Computed values

crystal; theory; smallest Ba-O interatomic distance, central atom to ligand [Å]; longest Ba–O distance from central atom to ligand [Å]; IAO partial charge of the central Ba atom [e]; QTAIM atomic charge q(Ba) at the central atom [e]; interatomic distance between the two central atoms [Å]
gaseous [Ba(OMe)2]2; PBE0-D3(BJ); 2.293; 2.785; 1.92; 1.63; 3.514